Simulation summary

## wurtzite aluminum nitride, pair made of substitutional scandium on the aluminum site and substitutional boron on the aluminum site, charge +1, spin 1/2, about Cs symmetry, nucleus: Al with 4 N at 1.88 to 1.90 Å, 4.61 Å from the atom with the most spin, mean of 2 alike
HSE06 results
remark: the isotropic part lacks core polarization
²⁷Al isotropic hyperfine coupling constant: 3.49 MHz
²⁷Al anisotropic hyperfine constant b (A∥ = a + 2b): 1.17 MHz